First-principles data

Q: What does r²SCAN give for Al substituting for Si in CaRh2Si2 [I4/mmm] (1 in 10)?
A: The substitution energy is 0.5 eV.

Q: What does GGA-PBEsol give for Mn substituting for Si in Mn5Si3-type Zr5Si3 [P63/mcm] (1 in 12)?
A: The substitution energy is 3.1 eV.

Task: estimate the r²SCAN+rVV10 result for substitutional W on the Sn site (W_Sn) in 1T-tin diselenide [P-3m1, no. 164] (1 in 9).
Answer: substitution energy 1.0 eV

Q: What does r²SCAN give for substitutional Pb on the Bi site (Pb_Bi) in BiCa2As [P4/mmm, no. 123] (1 in 8)?
A: The substitution energy is 0.3 eV.

Q: What does WC give for substitutional Ge on the As site (Ge_As) in Ca2K2PAs [P4mm, no. 99] (1 in 4) (remark: doubtful: it includes the strain energy of another functional's geometry)?
A: The substitution energy is 2.4 eV.

Q: What does PET-MAD-S 1.6 (machine-learned potential) give for Bi substituting for Si in Sc2Rh5B2Si [P4/mbm] (1 in 4)?
A: The substitution energy is 2.2 eV.

Task: estimate the SevenNet-l3i5 (machine-learned potential) result for substitutional Se on the S site (Se_S) in AgHS [C2/m, no. 12] (1 in 16).
Answer: substitution energy 0.3 eV

Task: estimate the r²SCAN+D4 result for substitutional Ba on the Rb site (Ba_Rb) in BeRbCl3 [C2/m, no. 12] (1 in 6).
Answer: substitution energy 1.3 eV

Task: estimate the r²SCAN result for substitutional Au on the Ag site (Au_Ag) in Al4Cu3AgLa2 [P-4m2, no. 115] (1 in 4).
Answer: substitution energy -1.1 eV

Q: What does r²SCAN give for Fe substituting for Nb in Li3NbO4 [I-43m] (1 in 4)?
A: The substitution energy is 6.3 eV.

Task: estimate the PET-OMat-S (machine-learned potential) result for substitutional Co on the Ni site (Co_Ni) (next to 3 Ni, 6 Ru and 5 Si) in NiRuSi [P3m1, no. 156] (1 in 12).
Answer: substitution energy 0.0 eV

Q: What does PET-OMat-S (machine-learned potential) give for substitutional Zr on the Ta site (Zr_Ta) in Nb2TaGe6 [C222, no. 21] (1 in 4)?
A: The substitution energy is -0.9 eV.

Q: What does r²SCAN give for substitutional Sn on the In site (Sn_In) (site 1 of 5) in GaIn5P4Sb2 [Pm, no. 6] (1 in 10) (remark: doubtful)?
A: The substitution energy is 1.2 eV.

Q: What does SG4 give for substitutional Pt on the Ag site (Pt_Ag) in CuAgLa2 [Pmn21, no. 31] (1 in 8) (remark: doubtful: it includes the strain energy of another functional's geometry)?
A: The substitution energy is -1.9 eV.

Q: What does PBEsol+D3 give for Te substituting for As (site 3 of 3) in Ga5AlAs3Sb3 [Cm] (1 in 9) (remark: doubtful: it includes the strain energy of another functional's geometry)?
A: The substitution energy is 0.7 eV.

Q: What does GGA-PBEsol give for substitutional Mn on the Co site (Mn_Co) in Al4CuCo2Ru [C2/m, no. 12] (1 in 8)?
A: The substitution energy is 0.9 eV.

Q: What does HSE06 give for substitutional Sn on the As site (Sn_As) (site 1 of 2) in Al2In2PAs3 [Amm2, no. 38] (1 in 12) (remark: doubtful: it includes the strain energy of another functional's geometry)?
A: The substitution energy is 2.3 eV.

Task: estimate the GGA-PBEsol result for substitutional Ni on the Sc site (Ni_Sc) in rocksalt scandium monosulfide (1 in 16) (remark: doubtful).
Answer: substitution energy 2.0 eV

Q: What does GGA-PBEsol give for Ca substituting for Cu in L12 AuCu3 [Pm-3m] (1 in 24)?
A: The substitution energy is 0.1 eV.

Q: What does r²SCAN give for substitutional Zn on the Ga site (Zn_Ga) in GaNa3I4 [I4/mmm, no. 139] (1 in 4)?
A: The substitution energy is 0.9 eV.

Q: What does r²SCAN give for substitutional Ni on the Co site (Ni_Co) (6-fold site) in mu-Co7Ta6 (1 in 28)?
A: The substitution energy is -0.3 eV.

Q: What does r²SCAN+rVV10 give for substitutional Zr on the Sb site (Zr_Sb) (next to 6 Se) in Sb2Se2Te [R3m, no. 160] (1 in 14)?
A: The substitution energy is -2.9 eV.

Task: estimate the HSE06 result for In substituting for Ge (next to 2 Ge, 3 Si, 3 Ti and 2 Zr) in ZrTi3Ge3Si5 [P2] (1 in 9).
Answer: substitution energy 1.5 eV

Task: estimate the N12 result for substitutional Ag on the Hf site (Ag_Hf) (13-fold site) in Hf5Te4 [I4/m, no. 87] (1 in 15) (remark: doubtful: it includes the strain energy of another functional's geometry).
Answer: substitution energy 2.0 eV